Computed values

compound, case, theory, intrinsic atomic orbital charge on Pt [e], mean intrinsic atomic orbital charge per ammonia ligand [e], intrinsic atomic orbital charge on the hydroxide ligand [e], intrinsic atomic orbital charge on the most positive H [e]
aqueous [Pt(NH3)3(OH)]⁺ ion, "singlet, square-planar structure", ωB97M-V/SMD//B3LYP-D4 with no outer waters, 0.77, 0.29, -0.65, 0.375